VASP (PBEsol) gives W Σ5(310) grain boundary with two B atoms a boundary energy of -2.42 J/m², an embrittling potency of -0.979 eV per solute and a boundary expansion of 0.463 Å.
PBE predicts that the Σ7(21-30) GB in Ti with two segregated Ru solutes has a boundary energy of -0.455 J/m², a work of separation of 3.64 J/m², a segregation energy of -1.23 eV per solute and a segregation energy of the least bound solute of -1.43 eV.
PBE predicts that the Σ7(21-30) GB in Ti with co-segregated B and Ni has a boundary energy of -0.050 J/m², a segregation energy of -0.771 eV per solute and a boundary expansion of 0.434 Å.
PBE gives Re (10-12) twin with two Si a boundary energy of -0.337 J/m², a work of separation of 5.46 J/m², an embrittling potency of 0.783 eV per solute and a segregation energy of the least bound solute of -1.42 eV.
VASP (PBEsol) gives the B-containing Σ = 5 (310) CSL boundary in Ir a boundary energy of 0.545 J/m², an embrittling potency of 0.247 eV per solute, a segregation energy of the least bound solute of -1.90 eV and a boundary expansion of 0.558 Å.
Our DFT code (PBE) gives the Σ11(113) boundary in Al decorated with both Au and Ni a boundary energy of 0.084 J/m², a work of separation of 1.61 J/m² and a boundary expansion of 0.809 Å.
PBE predicts that a Σ5(310) boundary in aluminum decorated with silver and magnesium has a boundary energy of -0.060 J/m², a work of separation of 1.71 J/m², a segregation energy of -0.419 eV per solute and a segregation energy of the least bound solute of -0.345 eV.
VASP (PBEsol) gives Ir Σ5(310) with Bi a boundary energy of -0.069 J/m², a segregation energy of -2.79 eV per solute, a segregation energy of the least bound solute of -2.79 eV and a boundary expansion of 1.28 Å.
PBE gives the ruthenium (10-11) twin interface decorated with two boron atoms a boundary energy of -0.925 J/m², a work of separation of 4.51 J/m², an embrittling potency of 0.673 eV per solute and a segregation energy of the least bound solute of -1.83 eV.
PBE gives Al Σ5(210) grain boundary with two Co atoms a boundary energy of -0.479 J/m², a work of separation of 2.05 J/m², a segregation energy of -1.16 eV per solute and a segregation energy of the least bound solute of -1.32 eV.
Our DFT code (PBE) predicts that the Nb-containing Σ = 5 (310) CSL boundary in Cu has a boundary energy of -0.052 J/m², a segregation energy of -1.22 eV per solute, an embrittling potency of -0.954 eV per solute and a segregation energy of the least bound solute of -1.22 eV.
Our DFT code (PBE) predicts that Pd Σ11(113) with B has a boundary energy of 0.104 J/m², a segregation energy of -0.488 eV per solute, a segregation energy of the least bound solute of -0.488 eV and a boundary expansion of 0.260 Å.
PBE gives the Σ11(113) boundary in Au decorated with both Hf and Pt a boundary energy of -0.124 J/m², a work of separation of 1.77 J/m², a segregation energy of the least bound solute of -0.421 eV and a boundary expansion of 0.968 Å.
Our DFT code (PBE) predicts that W Σ5(210) with Be and C has a boundary energy of -1.20 J/m², an embrittling potency of -0.397 eV per solute and a boundary expansion of 0.801 Å.
Our DFT code (PBE) gives a Σ5(310) boundary in aluminum decorated with copper and yttrium a boundary energy of -0.534 J/m², a work of separation of 1.99 J/m² and a segregation energy of -0.822 eV per solute.
Our DFT code (PBE) predicts that Ni Σ5(100) twist with Bi and Cl has a boundary energy of -0.309 J/m², a segregation energy of -1.37 eV per solute and an embrittling potency of 2.48 eV per solute.